O-vacancy defect near the interface of an amorphous SiO2 film on amorphous InGaZnO4, 2.2 Å into the amorphous InGaZnO4 from interface 2, total charge 0, reaction: the O vacancy + H2 → 2 H on its cations by HSE06 (remark: one path at one site in one model; the products have a lower arrangement; not checked against measurements) → relative energy of the final state (zero: separated neutral site and H2 gas molecule) 0.33 eV
a shorted capacitor of tetragonal (P4mm) PbTiO3 (001) between SrO-ended SrRuO3(001) electrodes, 17 cation planes thick, ending in TiO2, at -3% biaxial strain, cubic perovskite SrRuO3 strained to fit the film, abrupt single-domain model, planes counted from the interface that the polarization points away from by r2SCAN+rVV10 (remark: not checked against measurements) → plane-resolved DOS at E = E_F in cation plane no. 7 1.4e-07 per eV per cation, plane-resolved DOS at E = E_F in cation plane no. 8 1.2e-06 per eV per cation, plane-resolved DOS at E = E_F in cation plane no. 9 7.4e-07 per eV per cation, plane-resolved DOS at E = E_F in cation plane no. 10 1.6e-05 per eV per cation, plane-resolved DOS at E = E_F in cation plane no. 11 1.6e-05 per eV per cation, plane-resolved DOS at E = E_F in cation plane no. 12 0.00020 per eV per cation
wurtzite AlN co-doped with Li (8.33% of cation sites) and Ta (8.33% of cation sites), zero pressure, one Al40Li4Ta4N48 SQS by r2SCAN+rVV10 → static dielectric constant in the c-plane, strain-clamped 8.92, clamped static relative permittivity along the c axis 13.43
4H-silicon carbide, C-O pair (C_i–O_i), 4H polytype, charge 0, C1 symmetry, local vibrational mode: the 5th highest of 6, mostly of atoms other than the defect's C and O, in a phonon gap by r2SCAN (remark: its lab check passed, but had no case like this) → harm. freq. 702 1/cm, harmonic vibrational wavenumber after ¹²C → ¹³C isotopic substitution of the defect's C 700 1/cm
Cl_O in amorphous In-Ga-Zn-O (In:Ga:Zn = 1:1:4) by DD-PBE0 (remark: a learned potential made the glass; not checked against measurements; some of its traps are shallow in r2SCAN, and may ionise in a larger cell) → standard deviation over sites of the Fermi level at which charge states +1 and -1 have equal formation energy 0.26 eV
gas-phase reaction GeMe3(nPr) → GeMe3 + nPr by PBE0-D3(BJ) → Ge-C bond length to the leaving ligand in the reactant 1.959 Å, total Mayer-Wiberg bond order to the leaving ligand 0.89, relaxed force constant of the dissociating bond 250 N/m, Bader fragment charge of the leaving ligand before dissociation -0.39 e, electronic dissociation energy with fragments kept at their geometries in the reactant 361 kJ/mol
solid Mo(C9H14Si)2 (C9H14Si has SMILES C[Si](C)(C)c1ccccc1), molecular crystal, space group P212121, 4 formula units per primitive cell, hypothetical packing copied from the Cr analogue by rev-vdW-DF2 → calculated density 1.426 g/cm^3, smallest lattice constant 6.351 Å, intermediate lattice parameter 16.884 Å, largest unit cell dimension 17.227 Å
bare Cu(111) as against amorphous HfO2 with 6.7 × 10¹⁴ OH/cm², initial uptake of methoxo(methyl)bis(methylcyclopentadienyl)hafnium after the inhibitor bis(dimethylamino)dimethylsilane (100 Pa; a layer with a one-molecule gap in each cell wherever it stays), precursor pressure of 10 Pa by transition-state theory on optB88-vdW//r2SCAN+rVV10 (no better than guessing on published processes) (remark: r2SCAN+rVV10 missed its lab check on sticking probabilities; first steps on ideal surfaces, not a film's selectivity; one patch of a glass that a learned potential made; the limits are for a further step that takes 1 s or no time; this approach missed its lab check on selectivity; uptake on Cu(111) may be too high; uptake on HfO2 is rough) → lower bound on log10 of the ratio of uptake rates, Cu(111) to HfO2, at 150 °C -10.3, lower bound on log10 of the ratio of uptake rates, Cu(111) to HfO2, at 250 °C -9.7, lower bound on log10 of the ratio of uptake rates, Cu(111) to HfO2, at 350 °C -4.5, upper end of the range of log10(rate on Cu(111) / rate on HfO2) for uptake at 150 °C -2.1, upper end of the range of log10(rate on Cu(111) / rate on HfO2) for uptake at 250 °C 1.0, upper end of the range of log10(rate on Cu(111) / rate on HfO2) for uptake at 350 °C 1.1